Computed values

SevenNet-l3i5 (machine-learned potential) gives pyrite-type cobalt ditelluride (remark: doubtful: it includes the strain energy of another functional's geometry) an enthalpy of formation of -0.19 eV atom⁻¹. Experiment gives CoTe2 (Pnnm) a formation enthalpy of -19.5 kcal/mol, or -0.282 eV/atom (measured at 603-723 K, corrected to 298 K with estimated heat capacity change, emf cell). PBE+D3(BJ) gives HfVS4 (hafnium vanadium sulfide) (P-3m1, trigonal) an enthalpy of formation of -1.26 eV atom⁻¹. PET-MAD-S 1.6 (machine-learned potential) predicts that Sc2InN3 (scandium indium nitride) (I4/mmm, tetragonal) has an enthalpy of formation of -1.44 eV atom⁻¹. RPBE gives BiTaO4 (bismuth tantalate) (Cmmm, orthorhombic) (remark: doubtful: it includes the strain energy of another functional's geometry) an enthalpy of formation of -1.95 eV atom⁻¹. PET-OMat-S (machine-learned potential) predicts that Al3V3N8 (aluminum vanadium nitride) (R3, rhombohedral) has an enthalpy of formation of -0.86 eV atom⁻¹. PET-OMat-S (machine-learned potential) gives AgGa2As2 (Cmmm) an enthalpy of formation of 0.12 eV atom⁻¹. DFT-PBEsol gives HfSnO4 (hafnium tin oxide) (Imma, orthorhombic) an enthalpy of formation of -2.40 eV atom⁻¹. DFT-r2SCAN predicts that Ca2HfRuO6 (calcium hafnium ruthenium oxide) (P4/mmm, tetragonal) (remark: doubtful: it includes the strain energy of another functional's geometry) has an enthalpy of formation of -2.68 eV atom⁻¹.